Task: estimate the DFT (PBEsol) result for the (001) face of Fe4Pt3Pd2 [C2/m] (23.0 Å film).
Answer: density of states within about 0.2 eV of the Fermi energy 0.839 states/eV per atom, DOS spin polarization near E_F -56.50 % and maximum site-projected spin moment 3.175 Bohr magnetons